Computed values

* amorphous In-Ga-Zn oxide (In:Ga:Zn = 2:2:1), O atom (bonded to 1 Ga and 2 Zn at 1.86 to 1.97 Å), defect-free, quenched sample 5: DFT-r2SCAN (remark: such values missed their lab check; a learned potential made the glass) quadrupole coupling C_Q of ¹⁷O 2.89 MHz, field-gradient asymmetry η 0.72
* W (110), bare, HfCl4 adsorbed on a full inhibitor layer of methanesulfonic acid (bound by MeSO3H → CH3SO3* + ½ H2; 6.1 per nm²), 1.48 nm² cell, gas at 10 Pa: transition-state theory on r²SCAN+rVV10 (remark: not checked against measurements; with estimated vibrations) log10 of the equilibrium fractional coverage by the intact molecule, ignoring reactions (250 °C) -4.2
* O2 adsorbed on Si-terminated ZrSi2(021) (axes c < a < b): rev-vdW-DF2 (remark: some starts fell apart, so it may be short-lived) shortest bond from adsorbate O to surface Si 1.70 Å, shortest bond from adsorbate O to surface Zr 2.03 Å, O-O bond length within the adsorbate 1.46 Å
* 2-atom Mg nucleus on H-terminated Si(111) (1 H per top Si), lowest form found, unreacted with the surface: DFT-PBEsol (remark: the same calculation in r2SCAN+rVV10 missed its lab check) binding energy per atom against isolated adatoms (positive if bound) 0.15 eV, energy to detach one atom as an isolated adatom 0.31 eV, energy per atom relative to the bulk metal 1.44 eV, binding energy per atom against free atoms (positive if bound) 0.28 eV
* antipolar Pbca HfO$_2$ (210) slab in vacuum (8 cation layers), indexed on a 10.0 × 5.2 × 5.0 Å cell, bare: r²SCAN+rVV10 (remark: not checked against measurements) effective coordination number in cation layer 1 (counted from the surface, mean of both faces) 5.3, effective coordination number in cation layer 2 (counted from the surface, mean of both faces) 6.7, effective coordination number in cation layer 3 (counted from the surface, mean of both faces) 6.9, effective coordination number in cation layer 4 (counted from the surface, mean of both faces) 6.9
* SiH$_3$Cl* on Si/Ti-terminated Ti$_5$Si$_3$(0001): rev-vdW-DF2 (remark: this method missed its lab check on binding energies; the program warned about an electronic state) harmonic free energy of adsorption at 10 Pa (200 °C) -1.40 eV, harmonic free energy of adsorption at 10 Pa (300 °C) -1.15 eV, harmonic free energy of adsorption at 10 Pa (400 °C) -0.89 eV
* free pair of neutral sulfur and osmium atoms, lowest electronic state found, spin-unrestricted: scalar-relativistic r²SCAN expectation value of S² (1.3 Å apart) 0.00, expectation value of S² (1.4 Å apart) 0.00, expectation value of S² (1.5 Å apart) 0.00, expectation value of S² (1.6 Å apart) 0.00, expectation value of S² (1.8 Å apart) 2.02, expectation value of S² (2 Å apart) 6.04
* Cu(C$_2$H$_5$)* → Cu(C$_2$H$_4$)* + H* on the Al-terminated θ-CuAl$_2$(001) surface: r²SCAN+rVV10//rev-vdW-DF2 (remark: this method puts whole depositions too far uphill) reaction energy (each species adsorbed separately) 0.23 eV
* gaseous Co(O)H2, name: dihydridooxocobalt: ωB97M-V//ωB97X-D3(BJ) (remark: a species has a lower, rearranged form; a ground state's spin is unsure; the neutral has a lower form) change in the anion's energy on relaxing from the neutral's geometry -0.66 eV
* single Cs atom on a freestanding h-BN sheet, one layer thick, with one N atom removed: rev-vdW-DF2 on r²SCAN+rVV10 geometries (remark: the same calculation in r2SCAN+rVV10 missed its lab check) binding energy (at its deepest site, against the free atom, positive if bound) 1.47 eV, energy relative to the free atom (at the transition state for passing through) 8.61 eV, energy relative to an adatom on the pristine sheet (at its deepest site) -1.17 eV, energy relative to an adatom on the pristine sheet (at the transition state for passing through) 8.91 eV
* disordered RuO$_2$ on Ru(0001) with an OH density of 3.8 nm⁻² (ruthenium native-oxide model), HfCl4 adsorbed on a full inhibitor layer of (dimethylamino)trimethylsilane (bound by SiMe3(NMe2) + H* → SiC3H9* + C2H7N; 2.5 per nm²), less one molecule per cell,, 1.57 nm² cell, gas at 10 Pa: transition-state theory on rev-vdW-DF2//r²SCAN+rVV10 (remark: not checked against measurements; its electronic state is in doubt; one patch of a glass that a learned potential made; with estimated vibrations) log10 of the equilibrium fractional coverage by the intact molecule, ignoring reactions (250 °C) 0.0
* WO3 (space group P21/c), P on O's site, on the 4e site with 2 W neighbours at a mean 1.97 Å, in the growth that favours it most, with chemical potentials relative to the elements of -2.79 eV for P and -2.3 eV for O: r²SCAN with HSE06 band edges (remark: a lower state may be missing; not checked against measurements) formation energy with Fermi level at valence band top (charge +3) -3.54 eV
* Si–Si bond cleavage by water in the Si cluster model Si(SiH$_3$)$_2$(OH)-SiH$_3$ in the aqueous phase, 1 further explicit water, in pure water, direct path with no adduct: ωB97M-V/SMD//B3LYP-D4 (remark: this method missed its lab check) Gibbs energy of the reactant complex relative to the separated reactants (25 °C) 12.6 kJ/mol, Gibbs energy of the transition state relative to the separated reactants (Si-O forms, Si-Si breaks and H transfer, 25 °C) 130.4 kJ/mol, Gibbs energy of the product complex relative to the separated reactants (25 °C) -71.8 kJ/mol
* clean surface of InGaZnO$_4$ in the amorphous phase, surface O atom (bonded to Ga and In, and to Al of the adsorbate; 0.2 Å below the adsorbate-free surface's top heavy atom) beside reacted AlMe3 (split into C2H6Al (on O and Zn) and CH3 (on In)), coverage 0.86 per nm²: r²SCAN ΔSCF on r²SCAN+rVV10 geometries (remark: its lab check passed, but had no case like this; one small patch, and a learned potential made the glass; other products may be lower) core-level O 1s binding energy (from the vacuum level of the adsorbate-free surface, calibrated to one measured line) 536.74 eV, core-level O 1s binding-energy shift (relative to the substrate's own line) 0.70 eV, initial-state part of the O 1s shift (relative to the substrate's own line) 0.23 eV, final-state (screening) part of the O 1s shift (relative to the substrate's own line) 0.47 eV
* amorphous oxide with a metal composition of In:Ga:Zn = 4:2:3, Zn atom (neighbours O at 1.92, 1.98, 2.13 and 2.29 Å; H at 1.69 Å; nearest metal Ga at 2.99 Å; 1.69 Å from the defect) at interstitial H (charge -1; as H on metal; nearest metals Zn at 1.7 Å, In at 2.0 Å, Ga at 2.5 Å, Zn at 3.0 Å and In at 3.1 Å): DFT-r2SCAN (remark: such values missed their lab check; a learned potential made the glass; usually not the lowest form at this charge; includes a lasting rearrangement of the glass) quadrupole coupling C_Q of ⁶⁷Zn 17.5 MHz, field-gradient asymmetry η 0.48
* freestanding (001)-oriented rutile GeO$_2$ (P42/mnm) film 6 cation layers thick, bare: r²SCAN+rVV10 (remark: the same calculation in HSE06 missed its lab check; the k-mesh can miss a band edge) ionisation energy (from the bulk band edge, mean of both faces) 7.32 eV